First-principles data

crystal & case & method & substitutional energy [eV] \\
\hline
Fe$_2$NiTe$_2$ & substitutional vanadium impurity at the Fe site in a sheet, 1 in 8 & DFT-PBEsol & -0.90 \\